Computed values

* Al4As4SZn (R3m): r2SCAN meta-GGA atomic volume 22.3 Å³/atom
* InN2Sc (Pmmn), -1% strain applied along the [001] axis: PET-OMAD-S (machine-learned potential) atomic volume 11.8 Å³/atom
* Cd2HgZnSe4 (Cm), -0.8% biaxial strain in the (001) plane: DFT-LDA atomic volume 26.0 Å³/atom
* InPPt5 (P4/mmm): HSE06 hybrid DFT atomic volume 15.6 Å³/atom
* Rh2PtInB (P4/mmm): OFR2 atomic volume 14.1 Å³/atom
* Ge4SSeTe2 (R3m), at a pressure of 1.5 GPa: DFT (PBEsol) atomic volume 22.6 Å³/atom
* F6GaIn2Na (Fm-3m): r2SCAN meta-GGA atomic volume 14.8 Å³/atom
* VNi2Al (Fm-3m): optB88-vdW atomic volume 12.1 Å³/atom